DFT results

According to HSE, InOCl (Pmmn, orthorhombic) has a theoretical smallest direct gap of 4.119 eV.